Computed values

Task: estimate the HSE06 on r2SCAN geometries result for the (111) intrinsic stacking fault in cubic germanium (Ge) (space group Fd3̄m) (with 2×10²⁰ free electrons per cm³) (remark: not checked against measurements).
Answer: planar fault energy 67.5 mJ/m²

Task: estimate the r²SCAN result for the twin lamella with a thickness of 3d (d = interplanar spacing) on (111) in cubic aluminum monophosphide (AlP) (space group F4̄3m) (both faces together) (remark: not checked against measurements).
Answer: planar fault energy 18.7 mJ/m² and unrelaxed fault energy 19.5 mJ/m²

Task: estimate the HSE06 on r2SCAN geometries result for the (110) APB with an in-plane rigid-body translation in cubic indium monoantimonide (InSb) (space group F4̄3m) (after sliding sideways from the ideal structure) (remark: not checked against measurements; the cell has little or no gap).
Answer: planar fault energy 410 mJ/m²

Task: estimate the PBEsol on r2SCAN geometries result for the single Shockley fault with Zhdanov notation (3,1) on (0001) in hexagonal carborundum (SiC) (space group P6₃mc) (4H polytype, Zhdanov numbers counted towards the Si face, with 2×10²⁰ free electrons per cm³) (remark: not checked against measurements).
Answer: planar fault energy -0.2 mJ/m²

Task: estimate the RPBE on r2SCAN geometries result for the (111) intrinsic stacking fault in cubic elemental rhodium (Rh) (space group Fm3̄m) (under 2% compressive biaxial strain in the plane) (remark: not checked against measurements).
Answer: planar fault energy 210 mJ/m²

Task: estimate the LDA on r2SCAN geometries result for the (111) intrinsic stacking fault in cubic elemental silicon (Si) (space group Fd3̄m) (with 2×10²⁰ free electrons per cm³) (remark: not checked against measurements).
Answer: planar fault energy 38.4 mJ/m²

Q: What does PBEsol on r2SCAN geometries give for the complex stacking fault (combined antiphase boundary and intrinsic stacking fault) on (111) in cubic Cu-Au compound Cu₃Au (space group Pm3̄m) (with a shift of 1/6[11-2]) (remark: the same calculation in r2SCAN missed its lab check)?
A: The planar fault energy is 151 mJ/m².

Task: estimate the LDA on r2SCAN geometries result for the I2 stacking fault on (0001) in Zr (space group P63/mmc) (under 2% compressive biaxial strain in the plane) (remark: not checked against measurements).
Answer: planar fault energy 169 mJ/m²

Task: estimate the HSE06 on r2SCAN geometries result for the (111) intrinsic stacking fault in cubic aluminium antimonide (AlSb) (space group F4̄3m) (with 10×10²⁰ free electrons per cm³) (remark: not checked against measurements; the cell has little or no gap).
Answer: planar fault energy 18.3 mJ/m²

Q: What does LDA on r2SCAN geometries give for the coherent twin boundary on (111) in BN (space group F-43m) (a rotation twin, under 3% tensile strain along the plane's normal, counting the work against that constant stress) (remark: not checked against measurements)?
A: The planar fault energy is 35.0 mJ/m².

Task: estimate the RPBE on r2SCAN geometries result for the intrinsic stacking fault on (111) in Pd (space group Fm-3m).
Answer: planar fault energy 129 mJ/m²

Q: What does r²SCAN give for the (111) intrinsic stacking fault in cubic gallium monoarsenide (GaAs) (space group F4̄3m) (with 2×10²⁰ free holes per cm³) (remark: not checked against measurements)?
A: The planar fault energy is 52.2 mJ/m².

Q: What does LDA on r2SCAN geometries give for the inversion domain boundary of Holt's type on (10-10) in ZnS (space group P63mc) (after sliding sideways from the ideal structure) (remark: not checked against measurements; an electronic state is unsure)?
A: The planar fault energy is 2235 mJ/m².

Q: What does PBEsol on r2SCAN geometries give for the (0001) intrinsic stacking fault with ...ABABCACA... stacking in hexagonal rhenium (Re) (space group P6₃/mmc) (under 2% tensile biaxial strain in the plane) (remark: not checked against measurements)?
A: The planar fault energy is 218 mJ/m².

Q: What does PBEsol on r2SCAN geometries give for the (111) intrinsic stacking fault in cubic aluminium arsenide (AlAs) (space group F4̄3m) (under 3% compressive strain along the plane's normal, counting the work against that constant stress) (remark: not checked against measurements)?
A: The planar fault energy is 29.4 mJ/m².

Task: estimate the r²SCAN result for the (0001) intrinsic stacking fault with ...ABABCACA... stacking in hexagonal beryllium monoxide (BeO) (space group P6₃mc) (remark: this method missed its lab check).
Answer: planar fault energy 75.6 mJ/m² and unrelaxed fault energy 77.0 mJ/m²

Task: estimate the RPBE on r2SCAN geometries result for the complex stacking fault (combined antiphase boundary and intrinsic stacking fault) on (111) in tetragonal titanium monoaluminide (TiAl) (space group P4/mmm) (with a shift of 1/6[-211]) (remark: the same calculation in r2SCAN missed its lab check).
Answer: planar fault energy 333 mJ/m²

Q: What does PBEsol on r2SCAN geometries give for the (111) intrinsic stacking fault in cubic aluminium (Al) (space group Fm3̄m) (in a short supercell) (remark: the same calculation in r2SCAN missed its lab check on alloys)?
A: The planar fault energy is 127 mJ/m².

Task: estimate the LDA on r2SCAN geometries result for the coherent twin boundary with (111) as the twin plane in cubic zinc telluride (ZnTe) (space group F4̄3m) (a rotation twin) (remark: not checked against measurements).
Answer: planar fault energy 11.4 mJ/m²

Q: What does LDA on r2SCAN geometries give for the inversion domain boundary of the type IDB* on (10-10) in InN (space group P63mc) (with 10×10²⁰ free holes per cm³) (remark: not checked against measurements)?
A: The planar fault energy is 227 mJ/m².

Q: What does r²SCAN give for the (110) antiphase boundary in cubic iron monoaluminide (FeAl) (space group Pm3̄m) (with a shift of 1/2[1-11]) (remark: this method missed its lab check)?
A: The planar fault energy is 107 mJ/m².

Q: What does HSE06 on r2SCAN geometries give for the coherent twin boundary on (111) in InAs (space group F-43m) (a rotation twin, with 2×10²⁰ free holes per cm³) (remark: not checked against measurements; the cell has little or no gap)?
A: The planar fault energy is 12.9 mJ/m².

Q: What does RPBE on r2SCAN geometries give for the extrinsic-type stacking fault on the (111) plane of cubic elemental lead (Pb) (space group Fm3̄m) (remark: not checked against measurements)?
A: The planar fault energy is 50.4 mJ/m².

Q: What does r²SCAN give for the hexagonal stacking inclusion, four layers thick, on (111) in cubic cadmium(II) telluride (CdTe) (space group F4̄3m) (both faces together) (remark: not checked against measurements)?
A: The planar fault energy is 18.7 mJ/m² and the unrelaxed fault energy is 19.0 mJ/m².